Computed values

## GeCl2 (Pbcn)
r²SCAN, averaged at 300 K results
direction-averaged hole mass: 0.90 m0

## Mg2BiI (P-3m1)
r²SCAN+rVV10, averaged at 300 K results
direction-averaged hole mass: 0.74 m0

## Na2SrCdSb2 (#26)
r²SCAN, averaged at 300 K results
direction-averaged hole mass: 0.49 m0

## Ca3GeTe4 (#160)
r²SCAN+rVV10, averaged at 300 K results
direction-averaged hole mass: 0.44 m0

## CsCaI3 (#63)
r²SCAN+rVV10, averaged at 300 K results
direction-averaged hole mass: 1.49 m0

## BiCl3 (#62)
r²SCAN+D4, averaged at 300 K results
direction-averaged hole mass: 2.40 m0

## HfNI (#166)
a calculation of effective masses (r²SCAN on HSE06+D3's structure, without spin-orbit coupling) results
direction-averaged hole mass: 0.77 m0
electron density-of-states effective mass: 2.99 m0
lightest principal electron mass: 0.62 m0
maximum directional electron effective mass: 9.82 m0
splitting between the lowest and next conduction bands at the conduction band minimum: 1.38 eV
valence-band DOS effective mass: 1.41 m0

## NaAgO (#67)
r²SCAN, averaged at 300 K results
direction-averaged hole mass: 0.76 m0